With TM, we obtain for In₃PtBa [I4mm, No. 107] a calculated band gap Eg of 0.0 eV. Calculations on AgAu₅ [Cmmm, No. 65] (+1% [010] uniaxial strain, lateral dimensions fixed) with PET-OMAD-S (machine-learned potential) (remark: without LO-TO splitting) yield a top zone-centre optical mode of 147 cm^-1. With r2SCAN+rVV10, we obtain for BiIr₂Hf₂Sb [P4̄m2, No. 115] a volume per atom of 21 Å^3/atom. With PBEsol, we obtain for Co₂RuScC [P4/mmm, No. 123] (+2% biaxial strain parallel to (001), zero out-of-plane strain) a net magnetic moment μ of 0.2 μ_B/atom. Calculations on Ni₄Cs₂Se₃S [Amm2, No. 38] with PBEsol yield a minimum optical phonon frequency ω_min at the Γ point (imaginary modes negative) of 42.61 cm^-1. Calculations on Cu₂Pd₃Mg [P3̄m1, No. 164] with r2SCAN+rVV10 yield a volume per atom of 14 Å^3/atom. Calculations on Y₂C [P6₃/mmc, No. 194] with HISS yield a DOS within ~0.2 eV of EF of 0.429 states/eV per atom. With LDA, we obtain for BaSnTe [P-6m2] (remark: doubtful: it relaxed to a cell whose proportions differ from the given one's by over 8%; without LO-TO splitting) a top zone-centre optical mode of 98 cm^-1. With r2SCAN, we obtain for TiCrNaS₄ [Cm, No. 8] (pressure: 10 GPa) a calculated band gap Eg of 0.4 eV. Calculations on LuLiTe₂ [R3̄m, No. 166] with LDA yield a hole conductivity effective mass (directional harmonic mean) of 0.320 mₑ. Calculations on AuAgPt₂ [P2/m, No. 10] ((001) plane strained biaxially by -1%) with SOGGA (remark: without LO-TO splitting) yield a top zone-centre optical mode of 218 cm^-1. Calculations on In4GaPSb4 [R3m] with PET-MAD-S 1.6 (machine-learned potential) yield a shear modulus (VRH average) of 22.77 GPa, an isotropic Young's modulus in the Voigt–Reuss–Hill (VRH) scheme of 58.74 GPa, a C11 of 79.51 GPa, a C12 of 30.15 GPa, a C13 of 27.46 GPa and a C33 of 91.08 GPa. With PET-OMat-S (machine-learned potential), we obtain for AuPtIrHf [Pmmm, No. 47] a minimum optical phonon frequency ω_min at the Γ point (imaginary modes negative) of 97.85 cm^-1. With r2SCAN, we obtain for Ti₄C₂GeZn [P6̄m2, No. 187] a ΔHf of -0.8 eV per atom. With vdW-DF-cx, we obtain for TiZrHfS₆ [P3m1, No. 156] (uniaxial [112̄0] strain of +0.75%) (remark: doubtful: the cells may differ in a second way, such as a distortion that only some of them made, so their differences needn't come from the stated change) a calculated band gap Eg of 0.4 eV. Calculations on tetragonal WO₃ [P4/ncc, No. 130] ((001) plane strained biaxially by +1%) with HISS (remark: doubtful) yield a calculated band gap Eg of 2.4 eV. Experimentally, unstrained WO3 (γ, monoclinic I) has a band gap of 2.6 eV (298 K). With rVV10, we obtain for Bi₂Cu₂O₂SSe [P4mm, No. 99] a volume per atom of 18 Å^3/atom. With r2SCAN, we obtain for NiBaF₆ [R3̄m, No. 166] (uniaxial [11̄00] strain of +1%) a minimum optical phonon frequency ω_min at the Γ point (imaginary modes negative) of -40.96 cm^-1, a mean clamped-ion dielectric constant of 2.873 and a zero-frequency electronic refractive index (directional average) of 1.695. Calculations on GaAl2P3 [P3m1] (+3% uniaxial strain along [0001], other dimensions held) with PBEsol yield an average nearest-neighbor distance of 2.381 Å, a distance from gallium to the closest atom in its first coordination shell of 2.379 Å and a longest Ga–neighbour distance in the first coordination sphere of 2.404 Å. Calculations on LiAu₃Y₄ [P4/mmm, No. 123] with vdW-DF3-opt1 yield a DOS within ~0.2 eV of EF of 0.703 states/eV per atom. Calculations on Au2InGaSeTe3 [P1] (at 6 GPa) with r2SCAN yield a unit cell dimension a of 6.063 Å, a lattice constant b of 6.364 Å, a cell parameter along the c axis of 7.000 Å, a ρ of 8.301 g cm⁻³, an average nearest-neighbor distance of 2.533 Å and a mean first-shell distance at the Au site of 2.797 Å. Calculations on Bi₂Te₂SeS [P1̄, No. 2] (with the lattice vectors of Sb₂Te₂SeS) with HSE12 yield a calculated band gap Eg of 0.0 eV. With PBEsol, we obtain for CaGa2 [P63/mmc] a ρλ along the c-axis of 94.75 10⁻¹⁶ Ω m². With PET-OMat-S (machine-learned potential), we obtain for Ga₅AuZr₃ [P6̄2m, No. 189] (remark: without LO-TO splitting) a top zone-centre optical mode of 218 cm^-1. Calculations on Co4GeSi [P4/mmm] with MACE-MPA-0 (machine-learned potential) yield a ΔHf of -0.1 eV per atom. With r2SCAN, we obtain for NiRhY [Imma, No. 74] a DOS within ~0.2 eV of EF of 0.851 states/eV per atom, an unscreened plasma energy averaged over polarisation directions of 3.841 eV and a directionally averaged resistivity–mean free path product of 11.12 10⁻¹⁶ Ω m². With r2SCAN+SOC, we obtain for CuTiMg₂ [I4/mmm, No. 139] a volume per atom of 17 Å^3/atom. With r2SCAN, we obtain for In3GaN4 [P-43m] a volume per atom of 15 Å^3/atom. With PET-MAD-S 1.6 (machine-learned potential), we obtain for Li₃HF₂ [P3̄m1, No. 164] a volume per atom of 8 Å^3/atom. Calculations on NbZrC [P6̄2m, No. 189] with SCAN+rVV10 yield a ΔHf of -0.2 eV per atom. With HSEsol, we obtain for TaPt2Ag [I4/mmm] (remark: without LO-TO splitting) a top zone-centre optical mode of 196 cm^-1. With PBEsol, we obtain for Ba₃OS₂ [P3̄m1, No. 164] (uniaxial [11̄00] strain of +0.8%) an E_strain of 0.249 meV/atom and a uniaxial normal stress (compression negative) of 0.358 GPa.